Computed values

- In substituting for Ru in amorphous Ru₇₀Ta₃₀, average over sites: RPBE on r2SCAN geometries (remark: not checked against measurements; a learned potential made the glass; only 2 sites gave a value; sites were chosen for an easy hop of the host's atom) solute–vacancy binding energy for an adjacent Ru vacancy (positive = attraction) 0.67 eV, barrier to jump into a neighbouring Ru vacancy 0.13 eV
- Re substituting for Ru in amorphous Ru₃₇Ta₃₇N₂₆, average over sites: RPBE on r2SCAN geometries (remark: not checked against measurements; a learned potential made the glass; only 1 site gave a value; sites were chosen for an easy hop of the host's atom) solute–vacancy binding energy for an adjacent Ru vacancy (positive = attraction) -0.05 eV, E_a(vacancy hop) − E_a(Ru self-hop), from barrier difference minus vacancy binding 0.25 eV
- Y substituting for Ru in amorphous Ru₈₀P₂₀, average over sites: PBEsol on r2SCAN geometries (remark: not checked against measurements; a learned potential made the glass; only 1 site gave a value; sites were chosen for an easy hop of the host's atom) solute–vacancy binding energy for an adjacent Ru vacancy (positive = attraction) 0.56 eV, barrier to jump into a neighbouring Ru vacancy 0.77 eV